{"formula": "BN", "sg": "F-43m", "case": "Zn on B's site, in the growth that favours it most, with chemical potentials relative to the elements of 0 eV for Zn and -1.6 eV for B", "xc": "r²SCAN with HSE06 band edges", "remark": "not converged with the cell's size; not checked against measurements", "formation energy in the -1 charge state with the Fermi level at the valence band maximum [eV]": 7.13, "defect formation energy with EF halfway between the VBM and CBM [eV]": 4.24}
{"formula": "α-quartz SiO2", "sg": "P3221", "case": "Al on Si's site, in the growth that favours it most, with chemical potentials relative to the elements of -6.64 eV for Al and -6.86 eV for Si", "xc": "r²SCAN with HSE06 band edges", "remark": "not checked against measurements", "formation energy in the -1 charge state with the Fermi level at the valence band maximum [eV]": 4.32, "defect formation energy with EF halfway between the VBM and CBM [eV]": 0.42}
{"formula": "ceria (cerium(IV) oxide)", "sg": "#225", "case": "Al interstitial, with chemical potentials relative to the elements of 0 eV for Al", "xc": "r²SCAN with HSE06 band edges + a polaron self-interaction correction", "remark": "a lower state may be missing; not checked against measurements", "formation energy in the +2 charge state with the Fermi level at the valence band maximum [eV]": -5.03}
{"formula": "gallium monoarsenide", "case": "Ga-site Au, in the growth that favours it most, with chemical potentials relative to the elements of 0 eV for Au and -0.83 eV for Ga", "xc": "r²SCAN with HSE06 band edges", "remark": "the defect may not keep this charge in a larger cell; not checked against measurements", "formation energy in the +1 charge state with the Fermi level at the valence band maximum [eV]": 1.64}